Simulation summary

rutile TiO2 codoped with 1 Sr_Ti and 2 F_O per 8 f.u., lowest arrangement found, stress-free, space group Imm2
functional: r2SCAN+rVV10
remark: not checked against measurements
average bond length at the Ti sites: 1.917 Å
shortest bond distance involving titanium: 1.811 Å
effective coordination number (ECoN) of Ti: 5.2
maximum Ti displacement from the ideal position: 0.55 Å
average bond length at the Sr sites: 2.404 Å
shortest bond distance involving strontium: 2.338 Å

anatase polymorph of TiO2 doped substitutionally with 1 Ga (for Ti) and interstitially with 1 H per 8 formula units, lowest arrangement found, stress-free, space group P1
functional: r2SCAN+rVV10
remark: not checked against measurements
average bond length at the Ti sites: 1.944 Å
shortest bond distance involving titanium: 1.849 Å
effective coordination number (ECoN) of Ti: 5.9
maximum Ti displacement from the ideal position: 0.12 Å
average bond length at the Ga sites: 1.966 Å
shortest bond distance involving gallium: 1.919 Å

anatase polymorph of TiO2 with 1 O-site vacancy and substitution of 1 Ti by Ba per 16 formula units, lowest arrangement found, stress-free, space group P1
functional: r2SCAN+rVV10
remark: not checked against measurements; the anatase cell is partly reconstructed
average bond length at the Ti sites: 1.933 Å
shortest bond distance involving titanium: 1.745 Å
effective coordination number (ECoN) of Ti: 5.6
maximum Ti displacement from the ideal position: 0.57 Å
average bond length at the Ba sites: 2.635 Å
shortest bond distance involving barium: 2.427 Å

rutile TiO2 with 2 Gd_Ti and 1 V_O per 8-f.u. cell, lowest arrangement found, stress-free, space group C2
functional: r2SCAN+rVV10
remark: not checked against measurements
average bond length at the Ti sites: 1.902 Å
shortest bond distance involving titanium: 1.763 Å
effective coordination number (ECoN) of Ti: 4.8
maximum Ti displacement from the ideal position: 0.46 Å
average bond length at the Gd sites: 2.266 Å
shortest bond distance involving gadolinium: 2.205 Å

rutile TiO2, (101) film at -0.5% biaxial strain, space group P21/c
functional: r2SCAN+rVV10
remark: not checked against measurements
average bond length at the Ti sites: 1.951 Å
shortest bond distance involving titanium: 1.942 Å
effective coordination number (ECoN) of Ti: 6
maximum Ti displacement from the ideal position: 0.00 Å
maximum O displacement from the ideal position: 0.01 Å

anatase polymorph of TiO2 with 1 O-site vacancy and substitution of 1 Ti by Pb per 12 formula units, lowest arrangement found, stress-free, space group P1
functional: r2SCAN+rVV10
remark: not checked against measurements; the anatase cell is partly reconstructed
average bond length at the Ti sites: 1.923 Å
effective coordination number (ECoN) of Ti: 5.4
average bond length at the Pb sites: 2.317 Å
effective coordination number (ECoN) of Pb: 3.8

rutile TiO2 with 2 Sn for Ti in 8 formula units, one quasi-random cell, stress-free, space group P1
functional: r2SCAN+rVV10
remark: not checked against measurements
average bond length at the Ti sites: 1.958 Å
shortest bond distance involving titanium: 1.898 Å
effective coordination number (ECoN) of Ti: 5.9
maximum Ti displacement from the ideal position: 0.12 Å
average bond length at the Sn sites: 2.045 Å
shortest bond distance involving tin: 2.010 Å

perovskite SrTiO3 with 1 Ga for Ti and 1 Nb for Ti in 4 formula units, lowest arrangement found, stress-free, space group P4
functional: r2SCAN+rVV10
remark: not checked against measurements
average bond length at the Ti sites: 1.954 Å
shortest bond distance involving titanium: 1.888 Å
effective coordination number (ECoN) of Ti: 5.9
maximum Ti displacement from the ideal position: 0.06 Å
maximum O displacement from the ideal position: 0.34 Å

Ruddlesden-Popper Sr4Ti3O10 with 2 La for Sr and 2 Al for Ti in 2 formula units, lowest arrangement found, stress-free, space group C2
functional: r2SCAN+rVV10
remark: not checked against measurements
average bond length at the Ti sites: 1.944 Å
shortest bond distance involving titanium: 1.889 Å
effective coordination number (ECoN) of Ti: 6
maximum Ti displacement from the ideal position: 0.08 Å
maximum O displacement from the ideal position: 0.13 Å

Zr-doped rutile TiO2 (1 Zr replacing Ti in 8 formula units), stress-free, space group C2/m
functional: r2SCAN+rVV10
remark: not checked against measurements
average bond length at the Ti sites: 1.953 Å
shortest bond distance involving titanium: 1.873 Å
effective coordination number (ECoN) of Ti: 5.8
maximum Ti displacement from the ideal position: 0.15 Å
average bond length at the Zr sites: 2.072 Å
shortest bond distance involving zirconium: 2.060 Å

rutile TiO2 with 2 La for Ti and 1 O vacancy in 8 formula units, lowest arrangement found, (101) film clamped to the lattice of MoO2, space group P1
functional: r2SCAN+rVV10
remark: not checked against measurements; the rutile cell is probably only metastable; the rutile cell is partly reconstructed; for one orientation of the dopants
average bond length at the Ti sites: 1.879 Å
shortest bond distance involving titanium: 1.720 Å
effective coordination number (ECoN) of Ti: 4.7
maximum Ti displacement from the ideal position: 0.79 Å
average bond length at the La sites: 2.422 Å
shortest bond distance involving lanthanum: 2.311 Å

rutile cell of 8 TiO2 formula units in which 2 Sc and 1 W occupy Ti sites, lowest arrangement found, stress-free, space group Imm2
functional: r2SCAN+rVV10
remark: not checked against measurements
average bond length at the Ti sites: 1.945 Å
shortest bond distance involving titanium: 1.829 Å
effective coordination number (ECoN) of Ti: 5.6
maximum Ti displacement from the ideal position: 0.19 Å
average bond length at the Sc sites: 2.081 Å
shortest bond distance involving scandium: 2.032 Å

anatase polymorph of TiO2 doped substitutionally with 2 Al (for Ti) and interstitially with 2 H per 8 formula units, lowest arrangement found, stress-free, space group P21
functional: r2SCAN+rVV10
remark: not checked against measurements
average bond length at the Ti sites: 1.935 Å
shortest bond distance involving titanium: 1.879 Å
effective coordination number (ECoN) of Ti: 5.7
maximum Ti displacement from the ideal position: 0.12 Å
average bond length at the Al sites: 1.900 Å
shortest bond distance involving aluminum: 1.859 Å

α-PbO2-like TiO2 with 2 Ti → Gd and 1 O vacancy per 12-formula-unit cell, lowest arrangement found, stress-free, space group P1
functional: r2SCAN+rVV10
remark: not checked against measurements; the α-PbO2-type cell is partly reconstructed; the α-PbO2-type cell's phonons weren't tested
average bond length at the Ti sites: 1.918 Å
effective coordination number (ECoN) of Ti: 5.1
average bond length at the Gd sites: 2.293 Å
effective coordination number (ECoN) of Gd: 6.4

Si-doped rutile TiO2 (1 Si replacing Ti in 8 formula units), (001) film at +2% biaxial strain, space group C2
functional: r2SCAN+rVV10
remark: not checked against measurements
average bond length at the Ti sites: 1.946 Å
shortest bond distance involving titanium: 1.857 Å
effective coordination number (ECoN) of Ti: 5.6
maximum Ti displacement from the ideal position: 0.18 Å
average bond length at the Si sites: 1.773 Å
shortest bond distance involving silicon: 1.751 Å

(100)-oriented TiO2/SnO2 superlattice in the rutile structure, 2 and 2 cation planes in turn, stress-free, space group Pc
functional: r2SCAN+rVV10
remark: not checked against measurements
average bond length at the Ti sites: 1.955 Å
shortest bond distance involving titanium: 1.877 Å
effective coordination number (ECoN) of Ti: 5.6
maximum Ti displacement from the ideal position: 0.15 Å
average bond length at the Sn sites: 2.047 Å
shortest bond distance involving tin: 2.033 Å

rutile phase of TiO2, (001) film strained 50% of the way to the lattice of IrO2, space group P42/mnm
functional: r2SCAN+rVV10
remark: not checked against measurements
average bond length at the Ti sites: 1.947 Å
shortest bond distance involving titanium: 1.946 Å
effective coordination number (ECoN) of Ti: 6
maximum Ti displacement from the ideal position: 0.00 Å
maximum O displacement from the ideal position: 0.01 Å

(P, N)-codoped TiO2 in the α-PbO2 structure (2 P_Ti + 2 N_O in 8 f.u.), lowest arrangement found, stress-free, space group P21
functional: r2SCAN+rVV10
remark: not checked against measurements; the α-PbO2-type cell is probably only metastable; the α-PbO2-type cell's phonons weren't tested
average bond length at the Ti sites: 1.916 Å
effective coordination number (ECoN) of Ti: 4.8
average bond length at the P sites: 1.566 Å
effective coordination number (ECoN) of P: 4

rutile cell of 8 TiO2 formula units in which 1 Sc and 1 Ta occupy Ti sites, lowest arrangement found, stress-free, space group Cm
functional: r2SCAN+rVV10
remark: not checked against measurements; functionals give different space groups
average bond length at the Ti sites: 1.954 Å
shortest bond distance involving titanium: 1.861 Å
effective coordination number (ECoN) of Ti: 5.8
maximum Ti displacement from the ideal position: 0.13 Å
average bond length at the Sc sites: 2.072 Å
shortest bond distance involving scandium: 2.062 Å

anatase polymorph of TiO2 with 1 O-site vacancy and substitution of 2 Ti by Dy per 16 formula units, lowest arrangement found, stress-free, space group P1
functional: r2SCAN+rVV10
remark: not checked against measurements; the anatase cell is probably only metastable
average bond length at the Ti sites: 1.934 Å
effective coordination number (ECoN) of Ti: 5.6
average bond length at the Dy sites: 2.207 Å
effective coordination number (ECoN) of Dy: 5.7

anatase TiO2 with 1 N for O and 1 interstitial H in 8 formula units, lowest arrangement found, stress-free, space group Cm
functional: r2SCAN+rVV10
remark: not checked against measurements
average bond length at the Ti sites: 1.952 Å
shortest bond distance involving titanium: 1.878 Å
effective coordination number (ECoN) of Ti: 5.9
maximum Ti displacement from the ideal position: 0.05 Å
maximum O displacement from the ideal position: 0.22 Å
maximum N displacement from the ideal position: 0.41 Å

Ga-substituted rutile TiO2 with interstitial lithium (8-f.u. supercell, 1 Ga_Ti, 1 Li_i), lowest arrangement found, stress-free, space group P-1
functional: r2SCAN+rVV10
remark: not checked against measurements
average bond length at the Ti sites: 1.948 Å
shortest bond distance involving titanium: 1.827 Å
effective coordination number (ECoN) of Ti: 5.7
maximum Ti displacement from the ideal position: 0.26 Å
average bond length at the Ga sites: 1.990 Å
shortest bond distance involving gallium: 1.941 Å

anatase TiO2 with 2 La for Ti and 1 O vacancy in 24 formula units, lowest arrangement found, stress-free, space group Pmm2
functional: r2SCAN+rVV10
remark: not checked against measurements; the anatase cell is partly reconstructed; its symmetry isn't settled
average bond length at the Ti sites: 1.939 Å
shortest bond distance involving titanium: 1.677 Å
effective coordination number (ECoN) of Ti: 5.7
maximum Ti displacement from the ideal position: 0.36 Å
average bond length at the La sites: 2.515 Å
shortest bond distance involving lanthanum: 2.179 Å

anatase TiO2 with 1 Be for Ti and 1 interstitial Be in 16 formula units, lowest arrangement found, stress-free, space group P1
functional: r2SCAN+rVV10
remark: not checked against measurements
average bond length at the Ti sites: 1.935 Å
shortest bond distance involving titanium: 1.720 Å
effective coordination number (ECoN) of Ti: 5.7
maximum Ti displacement from the ideal position: 0.45 Å
average bond length at the Be sites: 1.651 Å
shortest bond distance involving beryllium: 1.625 Å